Simulation summary

amorphous InGaZnO4, O atom (neighbours Zn at 1.85 Å (which has 3 O), Ga at 1.92 Å (4 O), Zn at 2.14 Å (4 O), In at 2.41 Å (6 O); 1.92 Å from the defect) at an O vacancy (charge +2; the missing O was bonded to 1 Ga and 2 Zn; nearest metals Zn at 2.0 Å, Zn at 2.0 Å, Ga at 2.6 Å, Ga at 2.9 Å and In at 3.7 Å) by r2SCAN with a full core hole (remark: such values missed their lab check; a learned potential made the glass; includes a lasting rearrangement of the glass) -> defect-induced shift of the same atom's O K-edge onset 0.36 eV, O K-edge XANES centroid shift (same atom, with defect minus without) -0.15 eV